r²SCAN+rVV10 gives Zr(NEtMe)4 adsorbed on hydroxylated α-Al2O3(0001), with 15.3 bridging OH per nm² (molecular adsorbate, areal density 0.73 nm⁻²) a deformation energy of the surface of 0.30 eV, a deformation energy of the adsorbate of 0.96 eV, an interaction energy of the deformed adsorbate and surface of -2.57 eV and a nonlocal dispersion term of the adsorption energy of -1.06 eV.
ωB97X-D3(BJ) predicts that the gas-phase abstraction Ru(EtCp)2 + CH3 → Ru(cyclo[C(CHCH3)CHCHCHCH])(EtCp) + CH4 has an activation entropy at 298 K and 1 bar (from separated reactants, doublet path) of -138.3 J/(mol K) and a zero-point contribution to the activation enthalpy (from separated reactants, doublet path) of -2.7 kJ/mol.
rev-vdW-DF2 gives Al(C2H5)F adsorbed on Al-terminated Al3Ti(110) (remark: this method missed its lab check) a formation energy (against Al(s), CH4(g), HF(g) and H2(g)) of -1.21 eV.
r²SCAN+rVV10 predicts that Dy-substituted wurtzite GaN (33.3% cation-site substitution) (fully relaxed Ga32Dy16N48 supercell, one special quasi-random structure) (remark: not checked against measurements) has a longitudinal sound speed along c at open circuit of 5.84 km/s.
ωB97M-V//ωB97X-D3(BJ) predicts that gaseous PH2(NEtMe) (name: (ethylmethylamino)phosphine) (remark: not checked against measurements) has a vertical ionization energy of 8.55 eV and an adiabatic ionization energy of 7.75 eV.
PBEsol on r²SCAN+rVV10 geometries gives aluminum replacing hafnium paired with a vacancy of oxygen at the 180-degree domain wall on (100) in polar orthorhombic (Pca21) HfO2 (same tetragonal distortion in both domains, no polar-layer offset, q = +1, complex at nonpolar parent coordinates (0, 0, 0) and (0.25, -0.25, -0.25), 3-coordinate O site, 51 Å² of DW per complex, DW motion without O leaving its cation tetrahedron) (remark: not checked against measurements; the wall slides freely from some places; the fixed cell favours places midway through a step; depends on the cell's width; uncorrected for its images' field, which can attract the wall) a highest overall climb for the wall to pass the defect (easier direction) of 0.623 eV and a highest overall climb for the wall to pass the defect (harder direction) of 0.985 eV.
PBEsol (partly with r²SCAN force constants) + T-matrix and Boltzmann transport gives a Hf-on-Be substitution in wurtzite beryllium oxide (P63mc, No. 186) (charge state +2, free-carrier scattering neglected, directionally averaged) (remark: the same calculation in r2SCAN missed its lab check on dopants that give free carriers; the defect's scattering is probably a little low; rough, as a distortion around the defect is nearly unstable) a threshold defect concentration (lowering the lattice thermal conductivity at 300 K by 10%) of 3.3e+18 cm⁻³ and a threshold defect concentration (lowering the lattice thermal conductivity at 300 K by 50%) of 4.8e+19 cm⁻³.
ωB97M-V//ωB97X-D3(BJ) gives the reaction GeH2(NH2)2(g) + e⁻ → GeH2(NH2)(g) + NH2⁺(g) + 2e⁻ (remark: not checked against measurements) a thermochemical threshold energy at 0 K of 14.68 eV.
RPBE gives a lone Mo adatom on stepped Au(111) at the B step (triangular microfacet) (remark: the same calculation in r2SCAN+rVV10 missed its lab check on barriers; the adatom is metastable, as it's lower once it enters or rearranges the surface) a hopping barrier on the upper terrace of 0.104 eV.
r²SCAN with semicore states predicts that an O atom (bonded to 3 In and 1 Zn at 2.03 to 2.33 Å) in amorphous In-Ga-Zn-O (In:Ga:Zn = 1:1:2) (no defects, quench #4) (remark: such values missed their lab check; a learned potential made the glass) has a quadrupole coupling C_Q of ¹⁷O of -3.40 MHz.
HSE06 gives o-HfO2:Ce (Pca2₁, 12.5% of cations) with the dopants filling successive neighbouring cation planes stacked along [010] (fully relaxed Hf28Ce4O64 supercell) a mean static permittivity (at fixed strain) of 24.0, a static permittivity along the long axis a (at fixed strain) of 20.3, a static permittivity along b (at fixed strain) of 25.0 and a static permittivity along the polar axis c (at fixed strain) of 26.5.
r2SCAN predicts that an In atom (bonded to 6 O; 3.59 Å from the defect) at an O vacancy (charge +2; the missing O was bonded to 2 In and 2 Ga; nearest metals Ga at 2.2 Å, In at 2.6 Å, In at 2.7 Å, Ga at 2.7 Å and Ga at 3.4 Å) in amorphous In-Ga oxide (In:Ga = 2:1) (remark: not checked against measurements; a learned potential made the glass; without the cell's charged background, about 0.2 eV higher per unit of positive charge; with the core hole its sign may differ) has an initial-state In 1s binding-energy shift (relative to its element's mean in the defect-free film) of 0.28 eV and an initial-state In 1s binding-energy shift (relative to the same atom without the defect) of 0.14 eV.
r²SCAN+rVV10 gives the etch step *Ga + *NH2 + HF(g) → *Ga-F + NH3(g) (HF turning NH2 into NH3) on GaN(10-10) with all top-layer Ga and N atoms singly terminated by NH2 and H, respectively (cell area 0.99 nm²) (remark: the saddle covers only a later part of the step) a Ga-F distance at the transition state (a bond that the reaction forms) of 2.43 Å, a N-H distance at the transition state (a bond that the reaction forms) of 1.02 Å, a F-H distance at the transition state (a bond that the reaction breaks) of 1.79 Å and a N-Ga distance at the transition state (a bond that the reaction breaks) of 2.04 Å.
HSE06 predicts that the complex formed by a C-on-O substitution and F in an interstitial position in m-hafnium oxide (charge 0, spin 1/2, on the O site with 3 Hf at a mean 2.08 Å, about C1 symmetry, nucleus: F with 3 Hf at 2.17 to 2.45 Å and 1 O at 2.48 Å, part of the defect, 2.53 Å from the atom with the most spin) (remark: a lower, rearranged state exists; in a test radical the isotropic part was over 25% off the all-electron value) has an isotropic ¹⁹F hyperfine coupling a of 151 MHz and an axial ¹⁹F hyperfine coupling b (A∥ = a + 2b) of 35.0 MHz.
HSE06 ΔSCF on r²SCAN+rVV10 geometries predicts that a surface Ti atom (bonded to 5 O, and to Cl of the adsorbate; 0.7 Å below the adsorbate-free surface's top heavy atom; one of 3 alike) beside the adsorbed product of the step MoO2Cl* → MoO2* + Cl* (earlier: MoO2Cl2 dissociates at its bond to Cl) on bare (101) surface of anatase TiO2 (surface concentration Γ = 0.86 nm⁻²) (remark: its lab check passed, but had no case like this; the product may have lower forms; less sure for a transition metal in a compound) has a core-level Ti 2p3/2 binding-energy shift (relative to the substrate's own line) of 0.09 eV.
r²SCAN-D4//PBE0-D3(BJ) predicts that the gas-phase reaction Pt(MeCp)Me3 + H2 → PtHMe3 + MeCpH (remark: not checked against measurements; the saddle lies below the separated products; oxidative addition wasn't searched) has an activation enthalpy at 298 K (one step, from separated reactants) of 133.6 kJ/mol.
ωB97M-V//PBE0-D3(BJ) gives gaseous ReBr5 a ground-state spin multiplicity of 3.
r²SCAN-D4/SMD//B3LYP-D4 with 12 explicit outer waters predicts that [Ni(H2PO4)(H2O)5]⁺(aq) = [Ni(HPO4)(H2O)5](aq) + H⁺(aq) (ligand, in any protonation state: phosphate) (remark: the same calculation in ωB97M-V/SMD missed its lab check; the method's mean absolute error on like measurements is 2.6 log units) has a pKa at 25 °C of 1.7.
r²SCAN-D4//ωB97X-D3(BJ) gives gaseous Zr(OtBu)4 (name: tetrakis(tert-butoxo)zirconium) (remark: not checked against measurements) a vertical ionization energy of 8.09 eV and an adiabatic ionization energy of 8.14 eV.
PBE0-D3(BJ)//ωB97X-D3(BJ) predicts that the gas-phase dissociative electron attachment e⁻ + CoCl2(OMe2) → CoCl(OMe2) + Cl⁻ (remark: not checked against measurements) has a thermochemical threshold energy at 0 K of 0.35 eV.
rev-vdW-DF2 predicts that CH3CC(ads) on CoSi(100) with Co/Si termination (remark: this method missed its lab check) has a formation energy (against CH4(g) and H2(g)) of 3.52 eV.
optB88-vdW//r²SCAN+rVV10 gives H2 adsorbed on amorphous Si3N4 slab with NH2 and NH densities of 4.3 and 4.3 nm⁻² bearing the N-MoO2Br* species left when MoO2Br2 reacts with N-H* and gives off HBr (surface cell area 1.16 nm²) (remark: not checked against measurements; one patch of a glass that a learned potential made; the precursor's own reaction is doubtful; the slab has a lower form) a molecular adsorption energy (negative if bound) of -0.13 eV.
rev-vdW-DF2 gives the reaction cyclo[C(CHC)CH(O)CCHCHCH]* + O* → cyclo[C(CHC)CCHCHCCH(O)]* + OH* on Ru(10-15) (remark: this method missed its lab check) an activation barrier from the separately adsorbed reactants of 1.75 eV.
ωB97M(2)//PBE0-D3(BJ) gives the gas-phase reaction Al(N(CH3)2)2(CH3O) → AlH(N(CH3)2)(CH3O) + CH3NCH2 (remark: not checked against measurements) a reaction enthalpy at 298 K of 160.6 kJ/mol.
PBE0-D3(BJ)//ωB97X-D3(BJ) gives the gas-phase electron-impact dissociative ionization GeClI2 + e⁻ → Cl⁺ + GeI2 + 2e⁻ (remark: not checked against measurements) a thermochemical threshold energy at 0 K of 15.27 eV.
r2SCAN gives F-43m SiGe containing 2.2×10²⁰ cm⁻³ of In_Ge defects (0.926% of Ge sites) (atomically ordered alloy, neutral dopants on a regular lattice, r2SCAN cell of the dopant-free crystal) (remark: the same calculation in HSE06 missed its lab check) a change from spin-orbit coupling in the optical effective mass (undoped host with as many holes in rigid bands) of 18 %.
r²SCAN+rVV10 predicts that the reaction H2O(g) → OH* + H* (dissociative adsorption; OH goes to the Si atom and H to the C atom) at an atom of a step's edge and the lower terrace's nearest (bare Si and bare C) on otherwise H-passivated 4H-SiC(000-1) surface with bilayer-high steps (2.62 nm² supercell) has a zero-point correction to the reaction energy (from the separated reactants to the product) of 0.14 eV.
LAK + Landauer transport predicts that the C11b MoSi2 (112)[1-10] symmetric tilt GB with P on Mo sites (number of solute atoms per unit GB area = 1.22 nm⁻²) (remark: the same calculation in r2SCAN missed its lab check on pure metals' clean boundaries; may not be converged; sensitive to the cell, as the crystal has few channels) has a specific resistance added to the clean boundary's of 10.5 fΩ m², a specific resistance of 26.9 fΩ m², a mean electron reflection probability of 75.8 % and a Landauer conductance per area of 0.02814 ×10¹⁵ S/m².
ωB97M-V/SMD//B3LYP-D4 predicts that the second transition state in the aqueous cleavage of the In-P bond of In(OH)2(H2O)-PH2 (a cluster model of InP) by acid hydrolysis with H3O⁺ (3 further explicit waters, etchant at 1 mol/L, hydrolysis; at this point: In-P breaks) has a In-P Wiberg bond order (bond to the leaving group) of 0.12, an intrinsic atomic orbital charge on the central In of 1.60 e and an intrinsic atomic orbital charge on the leaving P of 0.07 e.
r²SCAN+rVV10 on rescaled r²SCAN geometries gives interstitial H diffusion in Rh (rhodium) (Fm-3m, No. 225) (remark: the same calculation in r2SCAN missed its lab check on activation energies) a migration barrier for diffusion in three dimensions (without zero-point energy) of 0.41 eV and a migration barrier for diffusion in three dimensions (with zero-point energy from r2SCAN) of 0.48 eV.
r2SCAN predicts that NiScB4 (Pbam, No. 55) (r2SCAN-relaxed structure, c < a < b) has a mean Fermi velocity of 3.83 ×10⁵ m/s.
r²SCAN+rVV10//rev-vdW-DF2 predicts that Ni(EtCp) adsorbed on Ni/Si-terminated NiSi(111) (remark: the same calculation in rev-vdW-DF2 missed its lab check) has a formation energy (against Ni(s), CH4(g) and H2(g)) of 5.66 eV.